DFT results

formula & space group & functional & result \\
\hline
NaMoO(P2O7) & P212121 & r2SCAN+U & hole mass along the a-axis 2.2 m_0 \\
monoclinic Cs2 Na2 Se4 Th1 & C2/m & DFT-HSE06 & calculated energy band gap 2.90 eV \\
trigonal As2 O8 Rb1 Sb1 & P-3 & r2SCAN with spin–orbit coupling & energy separation of the spin-split valence bands 0.00 meV; spin-splitting parameter α of the valence band 0.00 eV Å; conduction-electron spin splitting 0.00 meV; conduction-band spin-splitting coefficient α 0.00 eV Å \\
Ca3Ce2ZrN6 & C2/m & DFT-r2SCAN & electron effective mass at 4° from the normal to the ab plane 3.3 m_0; b-axis electron effective mass 9.0 m_0; electron effective mass at 4° from the a axis 9.1 m_0 \\
K2LiRhBr6 & P-3m1 & r2SCAN+rVV10 & d_NN(Rh–Br) 2.50 Å; d_NN(Li–Br) 2.66 Å; d_NN(K–Br) 3.45 Å \\
monoclinic Ag4 Ga3 Mg1 & C2/m & DFT-r2SCAN & ⟨q_Bader⟩(Mg) 1.55 e; ⟨q_Bader⟩(Ag) -0.34 e; ⟨q_Bader⟩(Ga) -0.06 e \\
monoclinic Ag4 La3 Zn2 & C2/m & DFT-r2SCAN & stiffness matrix element C44 19.0 GPa; stiffness matrix element C55 16.8 GPa; stiffness matrix element C66 20.0 GPa; stiffness matrix element C15 -12.9 GPa; stiffness matrix element C25 -10.8 GPa; stiffness matrix element C35 -12.9 GPa \\
triclinic C28H36O2S4Si2 & P-1 & r2SCAN+rVV10 & number of 1s electrons per hydrogen atom in filled states 0.6; VBM-referenced center of mass of the occupied H 1s partial DOS -5.58 eV; number of 3p electrons per silicon atom in filled states 1.6; VBM-referenced center of mass of the occupied Si 3p partial DOS -3.95 eV; number of 2p electrons per carbon atom in filled states 2.9; VBM-referenced center of mass of the occupied C 2p partial DOS -5.42 eV \\
triclinic Te5 Ti3 & P-1 & r2SCAN+rVV10 & stiffness matrix element C24 10.4 GPa; stiffness matrix element C25 -5.2 GPa; stiffness matrix element C26 -2.5 GPa; stiffness matrix element C34 0.5 GPa; stiffness matrix element C35 8.7 GPa; stiffness matrix element C36 -0.9 GPa \\
CoIr8 & I4/mmm & DFT-r2SCAN & d ln M/d ln V 1.74; hydrostatic bulk modulus 347 GPa \\
tetragonal Cu1 In8 Sc2 & P4/mmm & DFT-r2SCAN & Cu quadrupolar coupling magnitude 4.60 MHz; highest ν_NQR(Cu) 2.30 MHz \\
orthorhombic Ga1 V11 & Immm & DFT-r2SCAN & bulk elastic modulus 145 GPa \\
Li4SbS4 & Cmcm & DFT-r2SCAN & formation energy -1.04 eV per atom \\
BaGaAl & C2 & DFT-r2SCAN & orbital-resolved DOS at E_F for Ba 5d (eV⁻¹ per Ba atom) 0.32; orbital-resolved DOS at E_F for Ga 4s (eV⁻¹ per Ga atom) 0.014; orbital-resolved DOS at E_F for Ga 4p (eV⁻¹ per Ga atom) 0.21; orbital-resolved DOS at E_F for Al 3p (eV⁻¹ per Al atom) 0.22 \\
tetragonal C4 Mn1 N6 & P4_2/mnm & DFT-r2SCAN & E above hull 301 meV per atom; cohesive energy (E_coh) 5.49 eV per atom; mass density 1.70 g cm⁻³ \\
tetragonal Mo4 V4 W1 & I4/mmm & DFT-r2SCAN & average atomic basin volume of vanadium from Bader analysis 11.0 Å³; average atomic basin volume of tungsten from Bader analysis 19.0 Å³; average atomic basin volume of molybdenum from Bader analysis 16.8 Å³ \\